DFT results

crystal  space group  method  elastic constant C44 [GPa]  Poisson's ratio (Hill average)  longitudinal speed of sound in a polycrystal [km/s]  transverse speed of sound in a polycrystal [km/s]  elastic Debye temperature [K]
Ir8Li3ZnGe4  I4/mmm  MACE-MPA-0 (machine-learned potential)  70.41  0.325  4.355  2.218  311.9